First-principles data

We ran r²SCAN+rVV10 on ordered MgTe$_{0.8}$S$_{0.2}$ (I$\bar{4}$m2, #119) and found that its density ρ is 3.57 g/cc, its decomposition energy ΔE$_{d}$ (compound minus competing phases) is 38 meV atom⁻¹ and its cohesion energy is 3.34 eV/atom. We ran r2SCAN on Ti$_{5}$H (Cmmm, #65) and found that its density ρ is 4.49 g/cc, its decomposition energy ΔE$_{d}$ (compound minus competing phases) is 78 meV atom⁻¹, its cohesion energy is 4.35 eV/atom and its total density of states (TDOS) at E$_{F}$ is 1.13 per eV per atom. We ran r2SCAN on YTi$_{4}$N$_{6}$ (Cmcm, #63) and found that its density ρ is 5.24 g/cc, its decomposition energy ΔE$_{d}$ (compound minus competing phases) is -27 meV atom⁻¹, its cohesion energy is 6.52 eV/atom and its total density of states (TDOS) at E$_{F}$ is 0.16 per eV per atom. We ran r2SCAN on Ho$_{6}$BiO$_{12}$ (R$\bar{3}$, #148) and found that its density ρ is 8.88 g/cc, its decomposition energy ΔE$_{d}$ (compound minus competing phases) is 15 meV atom⁻¹ and its total density of states (TDOS) at E$_{F}$ is 0.42 per eV per atom. We ran r2SCAN on Ge3Te4 (P1) and found that its density ρ is 5.87 g/cc, its decomposition energy ΔE$_{d}$ (compound minus competing phases) is 75 meV atom⁻¹, its cohesion energy is 2.94 eV/atom and its total density of states (TDOS) at E$_{F}$ is 0.39 per eV per atom. When In3AsSe3 (Cm) is calculated with r²SCAN+rVV10, the density ρ is 5.33 g/cc, the decomposition energy ΔE$_{d}$ (compound minus competing phases) is 18 meV atom⁻¹ and the cohesion energy is 3.30 eV/atom. We ran r2SCAN on Mg$_{2}$PtSi$_{2}$ (C2/m, #12) and found that its density ρ is 5.84 g/cc, its decomposition energy ΔE$_{d}$ (compound minus competing phases) is 9 meV atom⁻¹, its cohesion energy is 4.21 eV/atom and its total density of states (TDOS) at E$_{F}$ is 0.25 per eV per atom. When RbSm$_{2}$CuS$_{4}$ (Cmcm, #63) is calculated with HSE06, the density ρ is 4.86 g/cc and the decomposition energy ΔE$_{d}$ (compound minus competing phases) is -27 meV atom⁻¹.